DFT results

h-boron nitride, (C_B–Si_B) defect complex, at the measured lattice, charge 0, atom: Si with 3 N at 1.75 to 1.82 Å, part of the defect
functional: r²SCAN
ground-state Bader charge of Si: 1.78 e

adsorbate-free Ta(110), Si atom (in C3H9Si; bonded to 3 C, and to 3 Ta of the surface) of the adsorbed product of the step SiHMe3 → SiMe3* + H*, coverage 0.81 per nm²
functional: r2SCAN on r2SCAN+rVV10 geometries
remark: the product may have lower forms
ground-state Bader charge of Si: 1.55 e
Si Bader charge (core-hole state, incl. hole charge): 0.74 e
adsorbate Bader electron gain in the core-hole state (overstates charge transfer): 0.80

beta-Si3N4 (0001) (clean surface), surface Si atom (bonded to 3 N, and to C of the adsorbate; 0.2 Å below the adsorbate-free surface's top heavy atom) beside reacted SiMe2(NMe2)2 (split into C6H17N2Si (on N and Si) and H (on N)), coverage 0.67 per nm²
functional: r2SCAN on r2SCAN+rVV10 geometries
remark: the surface is metastable, as it has a lower form; other products may be lower
ground-state Bader charge of Si: 2.96 e
Si Bader charge (core-hole state, incl. hole charge): 2.59 e

Si0.5Ge0.5(100)-p(2×2) (clean, asymmetric-dimer model), Si atom (in SiH3; bonded to 3 H, and to Ge of the surface) of reacted trisilylamine (split into SiH3 (on Ge) and H6NSi2 (on Si)), coverage 0.82 per nm²
functional: r2SCAN on r2SCAN+rVV10 geometries
remark: one random arrangement of the alloy; other products may be lower
ground-state Bader charge of Si: 2.08 e
Si Bader charge (core-hole state, incl. hole charge): 1.07 e
adsorbate Bader electron gain in the core-hole state (overstates charge transfer): 0.74

clean, distorted cubic TaN(100) surface, Si atom (in SiH2; bonded to 2 H, and to N of the surface) of reacted SiH3Cl (split into SiH2 (on N and Ta), H (on Ta) and Cl (on Ta)), coverage 0.65 per nm²
functional: r2SCAN on r2SCAN+rVV10 geometries
remark: the thin slab distorts; the surface is metastable, as it has a lower form; other products may be lower
ground-state Bader charge of Si: 1.49 e
Si Bader charge (core-hole state, incl. hole charge): 1.13 e
adsorbate Bader electron gain in the core-hole state (overstates charge transfer): 0.86

clean C54 TiSi2(001) surface, surface Si atom (bonded to 2 Si and 4 Ti, and to Se of the adsorbate; level with the adsorbate-free surface's top heavy atom) beside reacted H2Se (split into HSe (on Si and Ti) and H (on Si and Ti)), coverage 0.64 per nm²
functional: r2SCAN on r2SCAN+rVV10 geometries
remark: the thin slab distorts; the surface is metastable, as it has a lower form; other products may be lower
ground-state Bader charge of Si: -0.22 e
Si Bader charge (core-hole state, incl. hole charge): -0.80 e

4H-silicon carbide, complex formed by substitutional vanadium on the Si site and a H interstitial, 4H polytype, charge +2, on the Si site with 4 C at 1.88 to 1.89 Å
functional: r²SCAN
Bader charge on a single Si atom at 5.1 Å from the defect centre: 2.70 e

chlorinated α-Al2O3 (0001), terminal Cl at 5.1 nm⁻², bridging OH at 5.1 nm⁻², Si atom (in SiH3; bonded to 3 H, and to 3 O of the surface) of the adsorbed product of the step O-H* + SiH3(NiPr2) → O-SiH3* + HNiPr2, coverage 0.73 per nm²
functional: r2SCAN on r2SCAN+rVV10 geometries
remark: the product may have lower forms
ground-state Bader charge of Si: 2.91 e
Si Bader charge (core-hole state, incl. hole charge): 2.31 e
adsorbate Bader electron gain in the core-hole state (overstates charge transfer): 0.58

bare Pd(111), Si atom (in C6H18N3Si; bonded to 3 N, and to 2 Pd of the surface) of reacted SiH(NMe2)3 (split into C6H18N3Si (on Pd) and H (on Pd)), coverage 0.95 per nm²
functional: r2SCAN on r2SCAN+rVV10 geometries
remark: other products may be lower
ground-state Bader charge of Si: 2.57 e
Si Bader charge (core-hole state, incl. hole charge): 2.03 e
adsorbate Bader electron gain in the core-hole state (overstates charge transfer): 1.18

clean (010) face of orthorhombic NiSi (Pnma, shortest axis b), surface Si atom (bonded to 6 Ni and Si, and to Hf of the adsorbate; 1.4 Å below the adsorbate-free surface's top heavy atom) beside intact adsorbed HfI4, coverage 0.89 per nm²
functional: r2SCAN on r2SCAN+rVV10 geometries
remark: the thin slab distorts; the surface is metastable, as it has a lower form; partly dissociated, with a bond stretched by over 18%; at best metastable, as a reacted form is lower
ground-state Bader charge of Si: 0.47 e
Si Bader charge (core-hole state, incl. hole charge): -0.37 e

α-quartz silica (P3221, trigonal), (Mg_Si–Cu_i) defect complex, charge -1
functional: r²SCAN
Bader charge on a single Si atom at 4.2 Å from the defect centre: 3.26 e

adsorbate-free Mo(110), Si atom (bonded to 2 H, and to 4 Mo of the surface) of intact adsorbed SiH2, coverage 0.89 per nm²
functional: r2SCAN on r2SCAN+rVV10 geometries
remark: at best metastable, as a reacted form is lower
ground-state Bader charge of Si: 0.69 e
Si Bader charge (core-hole state, incl. hole charge): -0.12 e
adsorbate Bader electron gain in the core-hole state (overstates charge transfer): 1.19

fluorinated monoclinic HfO2(-111) with a surface F density of 18.3 × 10¹⁴ cm⁻², Si atom (bonded to 3 H and N; Si-N 1.75 Å; one of 2 alike) of intact adsorbed trisilylamine, coverage 0.76 per nm²
functional: r2SCAN on r2SCAN+rVV10 geometries
remark: the surface is metastable, as it has a lower form; a bond of the surface opens
ground-state Bader charge of Si: 2.74 e
Si Bader charge (core-hole state, incl. hole charge): 2.06 e
adsorbate Bader electron gain in the core-hole state (overstates charge transfer): 0.07
initial-state Si 2p3/2 CLS range over like atoms (max − min): 0.17 eV

C-type yttrium oxide, (F_O–Si_Y) defect complex, charge -2, on the Y site with 6 O at 2.25 to 2.33 Å, atom: Si with 2 O at 1.77 to 1.79 Å, part of the defect
functional: r²SCAN
ground-state Bader charge of Si: 0.54 e

OH/H-terminated Si(100)-(2×1) (one of each per dimer, all OH on the same side of the dimer row), surface Si atom (bonded to H and 2 Si, and to C of the adsorbate; 1.4 Å below the adsorbate-free surface's top heavy atom) beside reacted NiCp2 (inserted into a surface Si-Si bond), coverage 0.85 per nm²
functional: r2SCAN on r2SCAN+rVV10 geometries
remark: the surface is metastable, as it has a lower form; other products may be lower
ground-state Bader charge of Si: 1.30 e
Si Bader charge (core-hole state, incl. hole charge): -0.06 e

ZB gallium arsenide, (S_As–Si_As) defect complex, charge 0, atom: Si with 4 Ga at 2.37 to 2.39 Å, part of the defect
functional: r²SCAN
ground-state Bader charge of Si: -0.08 e

GaN(0001), with OH on three in four of the top Ga atoms and H2O on the rest, Si atom (in Cl5Si2; bonded to 3 Cl and Si) of the adsorbed product of the step O-H* + Si2Cl6 → O-Si(SiCl3)Cl2* + HCl (SiCl3 = trichlorosilyl), coverage 0.95 per nm²
functional: r2SCAN on r2SCAN+rVV10 geometries
remark: the slab has an unscreened polarization field; the surface is metastable, as it has a lower form; the product may have lower forms
ground-state Bader charge of Si: 2.17 e
Si Bader charge (core-hole state, incl. hole charge): 1.38 e
adsorbate Bader electron gain in the core-hole state (overstates charge transfer): 0.12

Si-terminated bare CoSi2(111) surface (outermost trilayer Si-Co-Si), surface Si atom (bonded to 3 Co and 2 Si, and to Cl of the adsorbate; 0.1 Å below the adsorbate-free surface's top heavy atom; one of 2 alike) beside intact adsorbed WOCl4, coverage 0.91 per nm²
functional: r2SCAN on r2SCAN+rVV10 geometries
remark: partly dissociated, with a bond stretched by over 18%; at best metastable, as a reacted form is lower
ground-state Bader charge of Si: 0.71 e
Si Bader charge (core-hole state, incl. hole charge): -0.15 e

an extra Si atom in amorphous Ru50Zr50, relaxed from the largest voids, mean over sites
functional: r²SCAN
remark: a learned potential made the glass
q_Bader(Si) at the lowest-barrier saddle point: -0.66 e
V_B(Si) at the TS of the lowest-E_a hop: 18.2 Å3
on-site magnetic moment of silicon at the saddle point of the lowest-activation-energy hop: 0 μB
closest-atom distance from Si at the transition state of the lowest-barrier diffusion hop: 2.35 Å

vanadium nitride (P-6m2, hexagonal), migration of the Si interstitial
functional: r²SCAN
q_Bader(Si) at the transition state: 2.10 e
transition-state silicon magnetic moment: 0 μB
relaxation volume at the saddle point: 18.0 Å3
closest Si-N contact in the saddle-point configuration: 1.64 Å
closest Si-V contact in the saddle-point configuration: 2.04 Å